formula  space group  case  method  remark  formation energy [eV per atom]
Cu2ReMoO6  R-3  -  DFT-PBE  -  -1.20
Dy$_{5}$Ni$_{2}$Sb  I4/mcm  -  DFT-PBE  -  -0.54
Al$_{2}$TaVO$_{8}$  P2  -  r2SCAN+rVV10  doubtful: it includes the strain energy of another functional's geometry  -3.08
TiP-type ZrAs  P63/mmc  started as P63/mmc  DFT-PBEsol  -  -1.23
Hf$_{3}$Co$_{4}$Ni$_{2}$Si$_{6}$  C2/m  -  DFT-PBEsol  -  -0.83
Cu2Co3Ni3  P-4m2  -  MS2  doubtful: it includes the strain energy of another functional's geometry  0.03
Pb$_{4}$SnS$_{3}$Te$_{2}$  I4mm  -  SCAN  doubtful: it includes the strain energy of another functional's geometry  -0.42
MgSnO$_{2}$  P4mm  -  MACE-MPA-0 (machine-learned potential)  doubtful: it includes the strain energy of another functional's geometry  -1.89
Si$_{2}$GeSb$_{4}$  P2$_{1}$/m  -  r2SCAN+rVV10  doubtful: it includes the strain energy of another functional's geometry  0.41
PbZnS$_{2}$  R$\bar{3}$m  -  DFT-PBEsol  -  -0.51
WGeSi2O8  C2/m  -  DFT-PBEsol  -  -2.17
Au$_{3}$CdNiSe$_{4}$  P$\bar{4}$3m  -  SevenNet-0 (machine-learned potential)  -  -0.05
Zn$_{3}$SeTe$_{2}$  P$\bar{3}$m1  -  PET-OMat-S (machine-learned potential)  -  -0.24
Sr2NiReO6  Fm-3m  -  DFT-PBEsol  doubtful  -2.24
HfZrTiSe$_{6}$  P3m1  -  DFT-PBEsol  -  -0.97
MgCu$_{2}$Zn$_{3}$O$_{6}$  R3  -  SevenNet-l3i5 (machine-learned potential)  -  -1.24
ScVPSb  P63mc  -  SCAN  doubtful: it includes the strain energy of another functional's geometry  -0.87
ordered Cd$_{0.75}$Zn$_{0.25}$Se  Pc  -  PET-OMAD-S+D3(BJ) (machine-learned potential)  -  -0.50
Hf$_{2}$ZrMoC$_{4}$  C2/m  -  PET-OMat-S (machine-learned potential)  -  -0.73
Pr3Co5Ga  Imma  -  DFT-PBE  -  0.01
Mg4P2Se  P4/mmm  -  DFT-PBEsol  -  -0.52
NbTe<sub>4</sub>W  P-6m2  -  rev-vdW-DF2  -  -0.24
Sn$_{2}$CS  P6$_{3}$/mmc  -  DFT-PBEsol  -  0.43
AgLiCl$_{2}$  R$\bar{3}$m  -  DFT-PBEsol  -  -1.13